DFT results

amorphous InGaZnO$_4$ quenched at 270 K/ps, O atom (bonded to 1 In, 1 Ga and 1 Zn; 2.77 Å from the defect) at an O vacancy (charge 0; the missing O was bonded to 1 In, 1 Ga and 2 Zn; nearest metals Ga at 1.7 Å, In at 1.8 Å, Zn at 2.5 Å, Zn at 2.6 Å and Ga at 3.4 Å); r²SCAN (remark: not checked against measurements; a learned potential made the glass; with the core hole its sign may differ); initial-state ΔBE(O 1s) vs. the O mean in the defect-free film: 0.01 eV; defect-induced initial-state shift in the O 1s binding energy of the same atom: -0.04 eV